Calculated properties

[r2SCAN] Ba2LaRuO6 (R-3), S substituting for O, 1 in 18 (remark: not the ground state): total spin moment ms of the cell = 9 μB, highest spin moment of any atom = 1.812 μB
[optPBE-vdW] triclinic AuMgF₅ (P1̄), neutral gold-on-magnesium antisite defect, cell size N_atoms = 28: total spin moment ms of the cell = 1.001 μB, highest spin moment of any atom = 0.574 μB
[r2SCAN] orthorhombic CrF₅ (chromium(V) fluoride) (Pbcm), vanadium substitutional on chromium, substitution level 1/4: total spin moment ms of the cell = 3 μB, highest spin moment of any atom = 0.879 μB
[LDA] monoclinic ZnSrC₂N₄ (P2₁/m), neutral strontium vacancy, cell size N_atoms = 32 (remark: doubtful): total spin moment ms of the cell = 0.228 μB, highest spin moment of any atom = 0.073 μB
[MS0] cubic NiMg₆O₈ (Fm3̄m), neutral magnesium self-interstitial, cell size N_atoms = 30: total spin moment ms of the cell = 2 μB, highest spin moment of any atom = 0.923 μB
[DD-r2SCANH] Hf3SnS4Se4 (P3m1), Br substituting for S (site 2 of 4), 1 in 12 (remark: doubtful): total spin moment ms of the cell = 0.500 μB, highest spin moment of any atom = 0.112 μB
[r2SCAN+D3(BJ)] monoclinic Zn₂CdMg₃S₆ (Cm), bismuth substitutional on magnesium (site 1 of 3), substitution level 1/9: total spin moment ms of the cell = 1 μB, highest spin moment of any atom = 0.299 μB
[r2SCAN+D3(BJ)] Cd4Zn4S5Te3 (P3m1), neutral Zn vacancy (next to 4 Te), 48-atom cell (remark: doubtful): total spin moment ms of the cell = 0.367 μB, highest spin moment of any atom = 0.052 μB
[r2SCAN+D4] trigonal AlGa₃Se₂S₂ (P3m1), neutral aluminum vacancy, cell size N_atoms = 32 (remark: doubtful): total spin moment ms of the cell = 1 μB
[HSE06] rhombohedral BiTlNa₂I₆ (R3), neutral sodium vacancy (site 2 of 2), cell size N_atoms = 30 (remark: doubtful): total spin moment ms of the cell = 0.500 μB, highest spin moment of any atom = 0.106 μB
[LDA] trigonal Ga₈P₅As₃ (P3m1), germanium substitutional on gallium (site 2 of 8), substitution level 1/24 (remark: doubtful): total spin moment ms of the cell = 0.009 μB, highest spin moment of any atom = 0.001 μB
[r2SCAN] monoclinic BaP₃ (C2/m), tin substitutional on phosphorus (3-fold site), substitution level 1/24 (remark: doubtful: the moment doesn't fit the electron count, so bands are partly filled on this k-mesh): total spin moment ms of the cell = 0.832 μB, highest spin moment of any atom = 0.069 μB
[r2SCAN] orthorhombic calcium titanium oxide (Pnma), scandium substitutional on titanium, substitution level 1/8: total spin moment ms of the cell = 0.918 μB, highest spin moment of any atom = 0.063 μB
[PBEsol] monoclinic Ca₄O₃F₂ (C2/m), chlorine substitutional on oxygen (6-fold site), substitution level 1/9 (remark: doubtful: two programs disagree under PBEsol): total spin moment ms of the cell = 0.926 μB
[LDA] cubic AlB₃N₄ (P4̄3m), neutral nitrogen vacancy, cell size N_atoms = 64: total spin moment ms of the cell = 1 μB, highest spin moment of any atom = 0.191 μB
[optB88-vdW] orthorhombic LuH₂O₂Cl (Pnma), nitrogen substitutional on oxygen (site 2 of 2), N doping level: 12.5%: total spin moment ms of the cell = 1.003 μB, highest spin moment of any atom = 0.479 μB
[r2SCAN] tetragonal In₂S₂Se (I4₁md), phosphorus substitutional on sulfur, substitution level 1/16: total spin moment ms of the cell = 1 μB, highest spin moment of any atom = 0.462 μB
[PBEsol] orthorhombic KAuO₂ (potassium aurate(III)) (Cmcm), neutral lithium interstitial, cell size N_atoms = 48 (remark: doubtful: the moment doesn't fit the electron count, so bands are partly filled on this k-mesh): total spin moment ms of the cell = 0.750 μB, highest spin moment of any atom = 0.074 μB
[r2SCAN+rVV10] orthorhombic Ga₅In₃P₂Sb₆ (Pmm2), neutral phosphorus vacancy (next to 4 Ga), cell size N_atoms = 32 (remark: doubtful): total spin moment ms of the cell = 0.445 μB, highest spin moment of any atom = 0.041 μB
[BEEF-vdW] cubic ZnMnIn₂F₆ (Fm3̄m), aluminum substitutional on zinc, substitution level 1/4 (remark: doubtful: the moment doesn't fit the electron count, so bands are partly filled on this k-mesh): total spin moment ms of the cell = 19.56 μB, highest spin moment of any atom = 4.546 μB
[HSE06] trigonal Ga₃In₅As₈ (P3m1), neutral arsenic vacancy (next to 4 In), cell size N_atoms = 32 (remark: doubtful): total spin moment ms of the cell = 0.500 μB, highest spin moment of any atom = 0.057 μB
[r2SCAN] rhombohedral Zn₂RbBO₃Br₂ (R32), gallium substitutional on zinc, substitution level 1/8: total spin moment ms of the cell = 1 μB
[rVV10] WMoSTe3 (Cm), Sb substituting for Te (site 1 of 3), 1 in 12 (remark: doubtful: it relaxed to a cell whose proportions differ from the given one's by over 8%): total spin moment ms of the cell = 0.558 μB, highest spin moment of any atom = 0.074 μB
[PBEsol] rhombohedral ScLa₃O₆ (R3̄), neutral scandium vacancy (site 1 of 2), cell size N_atoms = 40: total spin moment ms of the cell = 3 μB, highest spin moment of any atom = 0.184 μB